HSE gives the As-Mg pair (As_Si–Mg_Si) in 4H-carborundum (4H polytype, charge 0, spin 1/2, on the quasi-cubic site of Si and the quasi-cubic site of Si, about C1 symmetry, nucleus: As with 4 C at 1.86 to 1.93 Å, part of the defect, 5.01 Å from the atom with the most spin) (remark: the isotropic part lacks core polarization; in a test radical the isotropic part was over 25% off the all-electron value) a ⁷⁵As principal hyperfine coupling constant of smallest magnitude of -0.27 MHz, a ⁷⁵As A-tensor principal value (second largest in magnitude) of -0.69 MHz and a ⁷⁵As principal hyperfine coupling constant of largest magnitude of 3.34 MHz.